Computed values

At the r2SCAN meta-GGA level, Li₃Pd₄Ga₂ (space group P-3m1, trigonal) shows an ω_p of 6.08 eV, an rms Fermi velocity ⟨v_F²⟩^(1/2) of 8.85 ×10⁵ m/s, a ρ_0λ product of 12.3 ×10⁻¹⁶ Ω m², a smallest principal plasma frequency of 5.37 eV, a ħω_p (max) of 6.40 eV and a best-axis ρλ of 11.3 ×10⁻¹⁶ Ω m². According to r²SCAN+rVV10, C₁₃H₁₄Cl₂N₂Zn (space group P2₁/m, monoclinic) has a C 2p PDOS per atom integrated over occupied states of 2.9, a C 2p-band center vs. VBM (occupied states) of -4.10 eV, a Cl 3p PDOS per atom integrated over occupied states of 5.7 and a Cl 3p-band center vs. VBM (occupied states) of -0.55 eV. At the r2SCAN meta-GGA level, YMn₄Si₂ (space group Cmmm, orthorhombic) shows a magnetic moment of 0.00 μB per atom. According to r2SCAN meta-GGA, CoNi2 (space group Pnma) has a calculated band gap E_g of 0.00 eV. At the r2SCAN meta-GGA level, La₃ZrPd₁₂ (space group P4/mmm, tetragonal) shows a shortest Pd–Pd distance of 2.80 angstrom, a minimum zirconium–palladium bond distance d_min of 2.80 angstrom and a minimum lanthanum–palladium bond distance d_min of 2.93 angstrom. At the r2SCAN meta-GGA level, Zn₃GaAl (space group P6₃mc, hexagonal) shows an Al 3p PDOS per atom integrated over occupied states of 2.6 and an Al 3p-band center vs. E_F (occupied states) of -4.58 eV. At the r2SCAN meta-GGA level, TiFePtZn (space group F-43m, cubic) shows a volume per atom of 14.0 Å³ per atom. At the HSE06 hybrid DFT level, TlMgMnBr₅ (space group C2/c, monoclinic) shows a max abs(m) in Mn atomic spheres of 4.43 Bohr magnetons. At the HSE06 hybrid DFT level, MnC₄H₄O₄·4H₂O (space group P-1, triclinic) shows a calculated minimum direct energy gap of 5.69 eV. At the r2SCAN meta-GGA level, Mg3Zn4 (space group P63/m) shows an electric field gradient V_zz at Mg of 0.53 ×10²¹ V/m², an EFG asymmetry parameter η at the Mg site of 0.62, a magnitude of C_Q(Mg) of 2.57 MHz and a highest ν_NQR(Mg) of 0.725 MHz. At the r²SCAN+rVV10 shifted to the HSE06 gap level, Ge₃Se₂I₂ (space group C2/m, monoclinic) shows a calculated blueshift of the absorption onset from the bandgap of 0.10 eV, an optical absorption edge at 10 μm⁻¹ (direct transitions only) of 1.62 eV, an α_direct at λ = 589 nm of 29 per μm and a limiting efficiency of a 0.5-micrometre-thick solar cell based on the direct absorption spectrum of 30.2 %. At the r²SCAN+rVV10 level, Cs₂KPuCl₆ (space group P2₁/c, monoclinic) shows a volume per atom of 34.8 Å³ per atom. According to r2SCAN meta-GGA, Sr3PdGa3Ge2 (space group P-62m) has a magnitude of C_Q(Pd) of 73.8 MHz, a highest ν_NQR(Pd) of 22.1 MHz, an electric field gradient V_zz at Ga of -5.33 ×10²¹ V/m², an EFG asymmetry parameter η at the Ga site of 0.16, a magnitude of C_Q(Ga) of 22.0 MHz and a highest ν_NQR(Ga) of 11.1 MHz. According to r2SCAN meta-GGA, SrPtAl2Ge (space group I4mm) has a g(E_F) of 0.29 per eV per atom. At the HSE06 hybrid DFT level, Cs₃Rb₂PuO₆ (space group C2/m, monoclinic) shows a calculated band gap E_g of 3.41 eV. According to r2SCAN meta-GGA, RbTlIrF₆ (space group P-31c, trigonal) has a calculated band gap E_g of 0.54 eV. At the r2SCAN meta-GGA level, ScHfAl (space group I4mm, tetragonal) shows a g(E_F) of 0.69 per eV per atom. According to r²SCAN+rVV10, RbKIn₂Te₄ (space group I422, tetragonal) has an electron density-of-states effective mass of 0.30 m_0, an effective density of states for electrons at T = 300 K of 4.2e+18 cm⁻³, an energy of the next conduction band above the lowest one of 1.86 eV, an effective hole mass of 0.75 m_0, a hole density-of-states effective mass of 2.2 m_0 and a valence-band effective DOS at 300 K of 7.9e+19 cm⁻³. At the r2SCAN meta-GGA level, LaFe₂Ga₂B (space group P4/mmm, tetragonal) (remark: metallic, and in good metals electrons carry most of the heat) shows a Pugh's ratio B/G of 1.42, a longitudinal wave speed c_L of 5.39 km/s, a transverse speed of sound of 3.25 km/s, an average sound speed v_avg of 3.59 km/s, a characteristic Debye temperature Θ of 427 K and a κ_ph,min of 1.1 W m⁻¹ K⁻¹. At the r2SCAN meta-GGA level, KNa₂BO₃ (space group Pmmn, orthorhombic) shows a calculated minimum direct energy gap of 3.94 eV. According to r2SCAN meta-GGA, LiSrGaN₂ (space group C2/m, monoclinic) has a formation energy relative to the convex hull of 0.0 meV/atom, a cohesive energy per atom of 3.91 eV/atom and a calculated density of 4.93 g cm⁻³. In the lab, LiSrGaN2 (monoclinic) shows a density of 4.914 g/cm³ (173 K, calculated from X-ray cell). According to r²SCAN+rVV10, Ba₇PdBi₂O₂ (space group I4/mmm, tetragonal) has a Ba 5p PDOS per atom integrated over occupied states of 5.9, a Ba 5p-band center vs. E_F (occupied states) of -14.47 eV, a Pd 4d PDOS per atom integrated over occupied states of 9.7, a Pd 4d-band center vs. E_F (occupied states) of -2.34 eV, a Bi 6s PDOS per atom integrated over occupied states of 1.8 and a Bi 6s-band center vs. E_F (occupied states) of -10.52 eV. At the r2SCAN meta-GGA level, NdRu4B4 (space group I41/acd) shows an ω_p of 2.33 eV, an rms Fermi velocity ⟨v_F²⟩^(1/2) of 1.72 ×10⁵ m/s, a ρ_0λ product of 16.8 ×10⁻¹⁶ Ω m², a smallest principal plasma frequency of 1.64 eV, a ħω_p (max) of 2.61 eV and a best-axis ρλ of 13.5 ×10⁻¹⁶ Ω m². According to r2SCAN meta-GGA, Cs₄PdGe₂O₇ (space group P-1, triclinic) has a minimum germanium–oxygen bond distance d_min of 1.71 angstrom, a minimum palladium–oxygen bond distance d_min of 2.06 angstrom and a minimum cesium–oxygen bond distance d_min of 2.96 angstrom. At the r2SCAN meta-GGA level, YMg4Ag (space group Pmma) shows a number of interstitial electrons per formula unit of 0.32. At the r2SCAN meta-GGA level, CaTiNbIr2 (space group I-4m2) shows a L* of 71, a CIELAB red-green coordinate a* of -1, a CIELAB b* (+ yellow, − blue) of 1 and a chroma in the CIE L*a*b* colour space of 1. At the r²SCAN+rVV10 level, Y4GaTe2Se (space group P2/m) shows an interband contribution to ε_2 at 3 eV of 6.2 and an interband contribution to ε_2 at 5 eV of 8.6. At the r2SCAN meta-GGA level, Pd₈Ge₂S (space group C2/m, monoclinic) shows an average Bader volume per Pd atom of 15.8 Å3, an average Bader volume per Ge atom of 12.3 Å3 and an average Bader volume per S atom of 14.3 Å3. At the r²SCAN+U level, La₂CuMnO₆ (space group C2/m, monoclinic) shows an avg. spin mag. moment per Cu (own + induced) of 1 Bohr magnetons and an avg. spin mag. moment per Mn (own + induced) of 3 Bohr magnetons. According to r2SCAN meta-GGA, BaCuGaP₂ (space group C2/m, monoclinic) has a volume per atom of 22.3 Å³ per atom. According to r2SCAN meta-GGA, Co₄Ni₃ (space group Immm, orthorhombic) has a g(E_F) of 0.75 per eV per atom. At the r2SCAN meta-GGA level, CuAg12In3 (space group P4/mmm) shows a shortest Ag–Ag distance of 2.80 angstrom, a minimum copper–silver bond distance d_min of 2.80 angstrom and a minimum silver–indium bond distance d_min of 2.95 angstrom.